Calculated properties

Ti₅Sb in Cmmm, #65 by PET-MAD-S 1.6 (machine-learned potential) → Voigt–Reuss–Hill shear modulus 39.88 GPa, Young's modulus E in the Hill approximation 106.2 GPa, Poisson's ratio (Voigt–Reuss–Hill average) 0.332, longitudinal acoustic velocity (polycrystalline average) 5.311 km/s, polycrystalline transverse sound velocity 2.664 km/s, Θ_D (elastic) 340.8 K
Ag2Ga2TeSe3 in Fmm2 by PET-MAD-S 1.6 (machine-learned potential) → Voigt–Reuss–Hill shear modulus 16.76 GPa, Young's modulus E in the Hill approximation 45.24 GPa, highest Gamma-point phonon wavenumber of the calculated cell 248.7 cm⁻¹, ΔE_mix vs. P-4m2 AgGaTe₂ and P-4m2 AgGaSe₂ 6.322 meV/atom, Poisson's ratio (Voigt–Reuss–Hill average) 0.350, longitudinal acoustic velocity (polycrystalline average) 3.563 km/s
V₇Rh in I4/mmm, #139 by SevenNet-0 (machine-learned potential) → Voigt–Reuss–Hill shear modulus 23.86 GPa, Young's modulus E in the Hill approximation 68.84 GPa, stiffness matrix element C11 225.9 GPa, stiffness matrix element C12 206.2 GPa, stiffness matrix element C13 171.8 GPa, stiffness matrix element C33 245.5 GPa
Ta₂W₆NbMo in Amm2, #38 by PET-MAD-S 1.6 (machine-learned potential) → Voigt–Reuss–Hill shear modulus 94.98 GPa, Young's modulus E in the Hill approximation 245.9 GPa, highest Gamma-point phonon wavenumber of the calculated cell 231.4 cm⁻¹, ΔE_mix vs. Fmm2 TaW₃Mo and Fmm2 TaW₃Nb -12.69 meV/atom, Poisson's ratio (Voigt–Reuss–Hill average) 0.294, longitudinal acoustic velocity (polycrystalline average) 4.421 km/s
HfW₃Pd₄Si₄ in Pm, #6 by SevenNet-0 (machine-learned potential) → Voigt–Reuss–Hill shear modulus 33.44 GPa, Young's modulus E in the Hill approximation 95.07 GPa, highest Gamma-point phonon wavenumber of the calculated cell 358.6 cm⁻¹, Poisson's ratio (Voigt–Reuss–Hill average) 0.421, longitudinal acoustic velocity (polycrystalline average) 4.580 km/s, polycrystalline transverse sound velocity 1.687 km/s
Ti₄V₂C₃N₃ in P3m1, #156 by PET-MAD-S 1.6 (machine-learned potential) → Voigt–Reuss–Hill shear modulus 167.0 GPa, Young's modulus E in the Hill approximation 409.1 GPa, stiffness matrix element C11 457.4 GPa, stiffness matrix element C12 132.1 GPa, stiffness matrix element C13 152.7 GPa, stiffness matrix element C33 440.3 GPa
ZrS₂Br₂ in C2/m, #12 by SevenNet-0+D3(BJ) (machine-learned potential) → Voigt–Reuss–Hill shear modulus 8.52 GPa, Young's modulus E in the Hill approximation 22.59 GPa, Poisson's ratio (Voigt–Reuss–Hill average) 0.326
La3Ag2NiGa3 in P-62m by SevenNet-l3i5 (machine-learned potential) → Voigt–Reuss–Hill shear modulus 14.02 GPa, Young's modulus E in the Hill approximation 38.63 GPa, stiffness matrix element C11 62.33 GPa, stiffness matrix element C12 38.57 GPa, stiffness matrix element C13 52.06 GPa, stiffness matrix element C33 83.74 GPa